Computed values

formula, symmetry, functional, remark, energy of formation [eV per atom]
ordered V3Ge0.5Sn0.5, "Pm-3, cubic", LDA, doubtful: it includes the strain energy of another functional's geometry, -0.2
NaBaTeF, "P4/nmm, tetragonal", r2SCAN+D3(BJ)-ATM, -, -2.5